Formula	Space group	System	Method	Remark	Result
β-Si3N4(0001) covered with NH2 (6.0 nm⁻²) and NH (6.0 nm⁻²)	-	band of the skeletal bend at C bonded to three C and Ru (2 modes per cell) at the reacting site after the step Ru(dmbd)(CO)3 → Ru(dmbd)(CO)2* + CO (dmbd = 2,3-dimethylbutadiene), 1.5 nm² cell	rev-vdW-DF2	such values missed their lab check in r2SCAN+rVV10; the product may have lower forms	intensity-weighted centroid of the harmonic frequencies 427 cm⁻¹
gallium nitride GaN	-	nearest-neighbor F_i–Cd_Ga pair, charge -1, C1 but nearly Cs symmetry, local vibrational mode: the 8th highest of 8, in a phonon gap	r²SCAN	its lab check passed, but had no case like this	harmonic frequency 376 cm⁻¹
hafnium oxide HfO2	Pca21, no. 29	nearest-neighbor Mg_Hf–C_O pair, charge +2, at a 3-fold site of O, C1 symmetry, local vibrational mode: the 2nd highest of 3, mainly a stretch of O-C	RPBE at r2SCAN's lattice	its lab check passed, but had no case like this	harmonic frequency 1157 cm⁻¹
(2×1) Si(001) with H termination everywhere else	-	band of the Si-Si stretch of SiH3 bonded to Si (mixed with the motion of the slab's own bonds; one mode per cell) at the reacting site after the step Si2H6(g) → SiH3* + SiH3* (at the two atoms of one dimer (bare Si and bare C)), 2.4 nm² cell	rev-vdW-DF2	the product may have lower forms; less sure, as it couples to atoms that were held	harmonic vibrational frequency 438 cm⁻¹
bare (0001)-oriented Ru	-	band of the C-C stretch of CH bonded to two C and Ru (mixed with the skeletal bend at Ru bonded to two C and 9 Ru; the 2nd highest in wavenumber of 3 such; one mode per cell) at the reacting site before the step C5H5* → C5H4* + H* (earlier: Cp is adsorbed alone), 1.0 nm² cell	rev-vdW-DF2	such values missed their lab check in r2SCAN+rVV10	harmonic vibrational frequency 980 cm⁻¹
bare (111)-oriented Ir	-	band of the up-and-down vibration of H bonded to three Ir (one mode per cell) at the reacting site after the step Ru(EtCp)2 → C14H17Ru* + H* (Ru(EtCp)2 dissociates at a C-H bond of an ethyl's CH3), 1.0 nm² cell	GGA-PBEsol	such values missed their lab check in r2SCAN+rVV10; the product may have lower forms	harmonic vibrational frequency 1180 cm⁻¹
SiO2(101) (α-cristobalite, 4.9 single silanols/nm²)	-	band of the Mo-O stretch of O bonded to Mo (the higher in wavenumber of 2 such; one mode per cell) at the reacting site after the step O-SiMe3* + MoO2Cl2 → O-MoO2Cl* + SiMe3Cl (earlier: SiMe3(NMe2) binds at O-H and loses NMe2 as HNMe2), 1.6 nm² cell	r2SCAN+rVV10	such values missed their lab check in r2SCAN+rVV10; the product may have lower forms	harmonic vibrational frequency 1015 cm⁻¹; harmonic frequency with H replaced by D 1012 cm⁻¹
cubic Y2O3	Ia-3	Ca on Y's site next to N on O's site, charge +2, C1 symmetry, local vibrational mode: the only one, mainly a stretch of O-N	r²SCAN	its lab check passed, but had no case like this	harmonic frequency 1399 cm⁻¹; harmonic frequency ω with nitrogen-15 substituted for the defect's nitrogen-14 atom 1374 cm⁻¹; ω_harm (¹⁶O→¹⁸O, one O at 1.27 Å from defect N) 1363 cm⁻¹